Compound; Symmetry; Case; Method; Remark; net magnetic moment of the simulation cell (spin only) [Bohr magnetons]; max. atomic spin moment m_s [Bohr magnetons]
SnSi5C6; P3m1; N substituting for C (site 6 of 6), 1 in 24; HSEsol; doubtful; 0.500; 0.007
Zr₃Hf₃N₄O₆; No. 8; vanadium substituting for hafnium (site 3 of 3), V doping level: 11.1%; r2SCAN+D3(BJ)-ATM; -; 1; 0.837